At the DFT (PBEsol) level, stannite-type CuMn2InSe4 (uniaxially strained by -0.5% along [110]) shows a net moment of 0.00 μB/atom.
According to r2SCAN meta-GGA, the vanadium tin germanide V3SnGe5 (space group #5) has a computed band gap of 0.00 eV.
At the r2SCAN meta-GGA level, MnFe2Ni2Ir7 intermetallic (space group #35) shows a computed band gap of 0.00 eV.
According to HSE06+D3(BJ), C4H4I2ZnN2 (space group #74) (at 6 GPa) has a computed smallest direct gap of 2.077 eV and a hole mass (harmonic mean over directions) of 0.432 m_e.
According to HSE06 hybrid DFT, O6 Sb2 Te1 (space group #41) has a computed smallest direct gap of 1.594 eV and a median energy of the optical transitions of 7.535 eV.
At the DFT (PBEsol) level, Ta3W4 (space group I4/mmm) shows an elastic constant C33 of 434.2 GPa, an elastic constant C44 of 95.84 GPa, a Poisson's ratio (Hill average) of 0.330, a longitudinal speed of sound in a polycrystal of 4.714 km/s, a transverse speed of sound in a polycrystal of 2.373 km/s and an elastic Debye temperature of 312.0 K.
At the MACE-MPA-0 (machine-learned potential) level, the magnesium nitride Mg3N2 (space group #164) ((11-20) biaxial strain, ε = -3%) shows an energy relative to the unstrained cell of 14.00 meV/atom and a mean in-plane stress, positive in tension of -6.634 GPa.
At the SevenNet-l3i5 (machine-learned potential) level, the uranium iron silicide UFe2Si2 (space group #139) ((001) biaxial strain, ε = +0.75%) shows a lowest optical phonon at the zone centre (negative if imaginary) of 91.39 cm⁻¹.
According to DFT (PBEsol), CsCl-type SrTe (space group #221) has a mean electron mass of 0.36 m_e.
According to r2SCAN meta-GGA, Mn8Sn intermetallic (space group #139) (uniaxially strained by -1% along [001]) has a volume of 11.5 Å³/atom.
At the MACE-MPA-0 (machine-learned potential) level, ordered SrHf0.5Zr0.5P2 (space group #2) shows a shear modulus (Hill average) of 49.03 GPa, a Young's modulus (Hill average) of 121.8 GPa, a highest zone-centre vibration of the computed cell of 320.1 cm⁻¹, an energy relative to the P2/m order with 46% unlike pairs of 169.7 meV/atom, a Poisson's ratio (Hill average) of 0.242 and a longitudinal speed of sound in a polycrystal of 5.296 km/s.
According to SG4, TaRh3 intermetallic (space group #194) has a density of states within about 0.2 eV of the Fermi level of 0.641 states/eV per atom.
According to r2SCAN meta-GGA, Ni3Zn2PtCu9 intermetallic (space group #8) has a density of states within about 0.4 eV of the Fermi level of 0.502 states/eV per atom.
At the HSE06 hybrid DFT level, Nb6CoPt intermetallic (space group #200) shows a density of states within about 0.2 eV of the Fermi level of 0.461 states/eV per atom, a spin polarisation near the Fermi level of 4.43 % and a largest spin moment on one atom of 2.061 μB.
According to DFT (PBEsol), the scandium manganese aluminum germanide ScMn6Al2Ge4 (space group #187) (AFM, alternating (0001) planes) has a lattice constant a of 4.974 Å, a lattice constant c of 8.133 Å, a density of 6.853 g/cm³ and a mean distance to the nearest neighbour of 2.520 Å.
According to r²SCAN+rVV10, Fe2PtAl3 intermetallic (space group #123) (uniaxially strained by -2% along [100]) has a net moment of 0.10 μB/atom.
At the PET-MAD-S 1.6 (machine-learned potential) level, ordered Hf2In0.5Ga0.5 (space group #65) shows a lowest optical phonon at the zone centre (negative if imaginary) of 52.89 cm⁻¹.
At the TPSSh level, the cesium mercury indium chloride CsHgInCl6 (space group #149) shows a computed band gap of 3.80 eV.
At the v2-sregTM level, cubic Laves phase PuNi2 shows a computed band gap of 0.00 eV.
At the r²SCAN+rVV10 level, Sb1 Se1 Sn1 (space group #52) (lattice fixed to that of SnAsSe) shows a mean distance to the nearest neighbour of 2.601 Å and a mean distance from the Sb site to its 3 nearest neighbours of 2.792 Å.
At the MACE-MPA-0+D3(BJ) (machine-learned potential) level, Ge1 Mg1 O4 Zn1 (space group #8) shows a lowest optical phonon at the zone centre (negative if imaginary) of 107.0 cm⁻¹.
At the HSE06 hybrid DFT level, LuCoF5 (space group C2/c) shows an energy of formation of -3.52 eV/atom.
At the LAK level, a sheet of Cl1 Cr1 O1 (+1% in-plane uniaxial strain perpendicular to the shortest lattice vector, other dimensions fixed) shows an electron affinity of 4.93 eV.
At the optB86b-vdW level, ordered Fe3Ga0.5In0.5 (space group #123) shows a density of states within about 0.2 eV of the Fermi level of 0.471 states/eV per atom, a spin polarisation near the Fermi level of -49.04 % and a largest spin moment on one atom of 2.406 μB.
According to DFT-LDA, Y2AgZn4Ga3 intermetallic (space group #115) has a volume of 17.2 Å³/atom.
According to DFT-LDA, C4H12Br4FeP (space group #216) (at 0.5 GPa) has a largest spin moment on one atom of 3.558 μB.
According to DFT-LDA, the strontium platinum hydride Sr2PtH4 (space group #139) (remark: doubtful: it includes the strain energy of another functional's geometry) has an energy of formation of -0.70 eV/atom.
At the SevenNet-l3i5 (machine-learned potential) level, AlCrRh4Ga2 intermetallic (space group #123) shows a volume of 13.9 Å³/atom.
At the HSE06 hybrid DFT level, Sn3HfSSe7 (space group Cm) (+0.5% uniaxial strain along [010]) shows a computed smallest direct gap of 0.999 eV.
According to HSE12s, La3Rh2ZnGa2 (space group Imm2) has a computed band gap of 0.00 eV.
At the mTASK level, the lithium neptunium sulfide Li3NpS4 (space group #47) shows a net moment of 0.25 μB/atom.
At the vdW-DF-cx level, the barium vanadium nitride Ba3VN3 (space group #63) (lattice fixed to that of Sr3VN3) shows a density of states within about 0.4 eV of the Fermi level of 0.232 states/eV per atom.